Calculated properties

LAK on r2SCAN geometries gives an In atom (with a share of the trapped electrons; neighbours O at 2.16, 2.19 and 2.21 Å; nearest metal Zn at 2.99 Å; 2.16 Å from the defect) at an O vacancy holding one H (charge -1; as H on metal; the missing O was bonded to 1 In, 1 Ga and 2 Zn; nearest metals Ga at 1.9 Å, Zn at 2.0 Å, In at 2.2 Å, Zn at 2.7 Å and Ga at 3.5 Å) in amorphous InGaZnO4 of low density (5.53 g/cm³) (remark: such values missed their lab check, which had only other elements; a learned potential made the glass; it may ionize in a larger cell; metals trap two of the electrons, and in HSE06 such forms are almost never as stable as charge +1) a QCC C_Q for In-115 of -174 MHz and an electric field gradient asymmetry parameter of 0.72.

LAK on r2SCAN geometries gives an In atom (with a share of the trapped electrons; neighbours O at 2.07, 2.08, 2.11 and 2.19 Å; nearest metal In at 3.15 Å; 3.18 Å from the defect) at interstitial H (charge -1; as a hydroxyl; nearest metals In at 2.4 Å, In at 2.7 Å, In at 2.7 Å, In at 2.8 Å and In at 3.0 Å) in indium gallium oxide (amorphous, 1 In per 2 Ga) (remark: such values missed their lab check, which had only other elements; a learned potential made the glass; it may ionize in a larger cell; metals trap two of the electrons, and in HSE06 such forms are almost never as stable as charge +1; includes a lasting rearrangement of the glass) a QCC C_Q for In-115 of -220 MHz and an electric field gradient asymmetry parameter of 0.46.

r2SCAN with semicore states gives an In atom (bonded to 5 O at 2.03 to 2.31 Å) in amorphous In-Ga-Zn oxide (In:Ga:Zn = 4:2:3) (defect-free, quenched sample 4) (remark: such values missed their lab check, which had only other elements; a learned potential made the glass) a QCC C_Q for In-115 of 247 MHz.

LAK on r2SCAN geometries predicts that an In atom (neighbours O at 2.04, 2.04, 2.18, 2.18 and 2.29 Å; nearest metal Zn at 2.92 Å; 2.57 Å from the defect) at interstitial H (charge +1; as a hydroxyl; nearest metals In at 2.6 Å, Ga at 2.6 Å, In at 2.7 Å, Ga at 2.8 Å and In at 2.8 Å) in amorphous oxide with a metal composition of In:Ga:Zn = 2:1:1 (remark: such values missed their lab check, which had only other elements; a learned potential made the glass) has a QCC C_Q for In-115 of -289 MHz and an electric field gradient asymmetry parameter of 0.62.

r²SCAN gives an In atom (bonded to 5 O at 2.02 to 2.35 Å) in indium gallium oxide (amorphous, 3 In per 1 Ga) (defect-free, melt-quenched sample 1) (remark: such values missed their lab check, which had only other elements; a learned potential made the glass) a QCC C_Q for In-115 of -202 MHz and an electric field gradient asymmetry parameter of 0.76.

HSE06 on r2SCAN geometries predicts that an In atom (bonded to 5 O; 3.62 Å from the defect) at an O vacancy holding one H (charge -1; as H on metal; the missing O was bonded to 2 In and 1 Ga; nearest metals Ga at 2.0 Å, In at 2.7 Å, In at 3.0 Å, In at 3.1 Å and In at 3.4 Å) in amorphous In-Ga-Zn oxide (In:Ga:Zn = 10:1:1) (remark: such values missed their lab check, which had only other elements; a learned potential made the glass; it may ionize in a larger cell; metals trap two of the electrons, and in HSE06 such forms are almost never as stable as charge +1; includes a lasting rearrangement of the glass) has a QCC C_Q for In-115 of 165 MHz.

LAK on r2SCAN geometries predicts that an In atom (bonded to 5 O; 2.84 Å from the defect) at interstitial H (charge +1; as a hydroxyl; nearest metals In at 2.7 Å, In at 2.7 Å, In at 2.7 Å, In at 2.8 Å and In at 2.9 Å) in amorphous In2O3 (remark: such values missed their lab check, which had only other elements; a learned potential made the glass) has a QCC C_Q for In-115 of -362 MHz.